Calculations on a film, in (100) orientation, of CuRhSr2O6 (about 10 Å thick, with C for the outermost O) with DFT-PBEsol yield a mean nearest-neighbour (NN) spacing of 1.986 Å, a thickness between the outermost atoms of 11.17 Å and a shortest interatomic distance between a substituted site and the remainder of the film of 1.650 Å.

With DFT-PBEsol, we obtain for the (001) surface of Pt2Fe [I4/mmm, no. 139] (5.7 Å film) a mean nearest-neighbour (NN) spacing of 2.598 Å, a height difference between the highest and lowest nuclei in the film of 3.492 Å and a shortest nearest-neighbor distance of 2.598 Å.